| crystal | space group | system | method | remark | EA [eV] | experiment |
|---|---|---|---|---|---|---|
| Ta2O5 | Pmmn | (010) surface, 6.5 Å film | HSE06@PBE | - | 3.0 | Ta2O5 (phase not stated): electron affinity 3.3 eV |
| BiSbSeSTe | - | sheet | DFT (PBE) | - | 4.7 | - |
| rock-salt tin telluride (0 0 1) | - | 15.7 Å thick layer | HSEsol | - | 3.8 | SnTe (Fm-3m): electron affinity 4.2 eV (8e+20 carriers per cm³, from Al-Al2O3-SnTe junction, tunnelling) |
| ordered In0.25Ga0.25Al0.5N (1 0 0) | I-4 | 11.3 Å thick layer | r2SCAN meta-GGA | - | 4.4 | - |
| Ga3PAs2 | Imm2 | (010) surface, 11.8 Å film | r2SCAN meta-GGA | - | 4.0 | - |
| ordered In0.5Ga0.5Te (11-20) | R-3m | 8.6 Å thick layer | DFT (PBEsol) | - | 4.9 | - |
| Cs2TiBrICl4 | I4mm | (100) surface, 7.4 Å film | DFT-LDA | - | 4.9 | - |
| SnSi3 | C2/m | (110) surface, 11.6 Å film, hydrogen-capped | r2SCAN meta-GGA | - | 3.6 | - |
| ordered PbS0.5Te0.5 (11-20) | P3m1 | 6.5 Å thick layer | DFT (PBEsol) | - | 4.2 | - |
| magnesium metasilicate (MgSiO3) | - | (100)-cut slab, slab thickness of about 12 Å, indexed in the ordered cell, O atoms nearest the surface replaced with Se | HSEsol | - | 2.8 | - |
| AlN | F-43m | (110) surface, 10.8 Å film | MS2 | - | 2.7 | AlN (wurtzite, P63mc): electron affinity 1.9 eV (298 K) |
| theta-Al2O3 | C2/m | (001) surface, 11.0 Å film | DFT (PBE) | - | 3.9 | Al2O3 (phase not stated): electron affinity 1 eV |
| Br4Nb2S3Se | Cm | free-standing 2D crystal, 3 monolayers | optB88-vdW | - | 4.4 | - |
| Hg2Te3Zn (0 1 0) | Imm2 | 20.6 Å thick layer | r2SCAN meta-GGA | - | 4.5 | - |
| ordered W0.5Mo0.5S1.5Se0.5 | Pm | free-standing 2D crystal, 1 monolayer | HSEsol | doubtful | 4.1 | - |
| GaInAsSb | R3m | (11-20) surface, 6.6 Å film | WC | - | 4.5 | - |
| ordered Sb2S1.5Se1.5 | Pm | free-standing 2D crystal, 1 monolayer | DFT-LDA | doubtful | 4.6 | - |
| As2K2Pd (1 0 0) | Cmcm | 6.6 Å thick layer | r2SCAN meta-GGA | - | 1.0 | - |
| In2TeSe | R3m | sheet, 2 layers | PBE+D3(BJ) | doubtful | 4.3 | - |
| BiSb3Te6 | Pm | free-standing 2D crystal, 2 monolayers | HSE06 hybrid DFT | - | 4.2 | - |
| 4H-silicon carbide (10-10) | - | 10.7 Å slab, dangling bonds saturated with H | DFT-LDA | - | 2.6 | - |
| ordered Mg0.5Cd0.5Se (10-10) | P63mc | 7.5 Å thick layer | HSE06@PBE | - | 4.2 | - |
| rock-salt lead selenide (0 0 1) | - | 12.4 Å thick layer | DFT (PBE) | - | 3.5 | PbSe (Fm-3m): electron affinity 4.2 eV |
| AlIn2PSb2 (0 1 0) | Imm2 | 4.4 Å thick layer | DFT (PBEsol) | - | 4.0 | - |